DFT results

[DFT (PBEsol)] SnPt₂U₂ [P4/mbm, No. 127]: formation enthalpy = -0.45 eV/atom